Compound & Case & Theory & Remark & Minimum Ru-N distance from the solute [Å] & Minimum Ru-Ti distance from the solute [Å] & Minimum Ru-W distance from the solute [Å] & Bader charge of the Ru solute [e] & Volume of the Voronoi polyhedron around the Ru solute [Å3] \\
\hline
Ru at the W(001)/TiN(001) coincidence interface & most stable site, one solute atom per 0.80 nm², matched at 8:9 surface cells, rotated by 45°, TiN strained by -0.2% and -0.2% & r2SCAN meta-GGA & an idealized interface, with no sites tried inside the TiN & 2.48 & 2.50 & 2.54 & -0.73 & 15.9 \\